DFT results

r2SCAN+rVV10 predicts that TiMnIrPd [P42/mmc] has a total magnetic moment per atom of 0.95 μB/atom.

PET-OMat-S (machine-learned potential) gives KErO2 [R-3m] (+1.6% uniaxial strain along [0001]) a total energy per atom referenced to zero strain of 1.676 meV per atom and a stress along the uniaxial loading direction (positive for tension) of 2.092 GPa.

DFT (r2SCAN) predicts that ZnSnO3 [R32] has a bulk modulus B_0 of 179 GPa.

DFT (LDA) gives CrNi3Al2 [Cmmm] (spin-parallel state) an average volume per atom of 11.3 Å³ per atom.

DFT (r2SCAN) predicts that Mo3NbC2N2 [R-3m] has an E_form of -0.25 eV per atom.

PET-OMat-S (machine-learned potential) predicts that LiZnCdGaSe4 [I-4] (+1.5% (110) biaxial strain) has an average volume per atom of 25.8 Å³ per atom.

MACE-MPA-0 (machine-learned potential) predicts that Sn5HgSe6 [C2/m] has an E_form of -0.39 eV per atom.

DFT-PBEsol gives Ba2LuGaAu2Te6 [C2/m] a lowest zone-centre optic mode frequency (negative when imaginary) of 30.32 cm⁻¹.

r2SCAN+rVV10 gives Pb4HgSeTe4 [I4mm] a DOS within ~0.2 eV of E_F of 0.278 states/eV per atom.

HSE06+BSE predicts that ZnNiO2 [Pmmm] has a binding energy E_bind of the lowest momentum-direct exciton of 2.764 eV.

DFT (r2SCAN) gives Ba2HgMoO6 [Fm-3m] an E_form of -2.31 eV per atom.

MACE-MPA-0 (machine-learned potential) gives Mg4S2SeTe [P3m1] (-2% biaxial strain in the (0001) plane) an average volume per atom of 26.3 Å³ per atom.

DFT (LDA) predicts that V3S2Te4 [P3m1] (in the ferromagnetic phase) has a total magnetic moment per atom of 0.19 μB/atom.

DFT (r2SCAN) predicts that Pt2In3 [P-3m1] ([11-20] axis strained uniaxially by -1%) (remark: doubtful) has a total energy per atom referenced to zero strain of 0.564 meV per atom.

MACE-MPA-0 (machine-learned potential) gives gamma-magnesium hydride [Pbcn] (under uniaxial strain of +1.6% in the [010] direction, other dimensions fixed) a total energy per atom referenced to zero strain of 0.656 meV per atom and a stress along the uniaxial loading direction (positive for tension) of 1.288 GPa.

DFT (r2SCAN) predicts that Ga3AlN3As [Pm] has an average volume per atom of 13.5 Å³ per atom.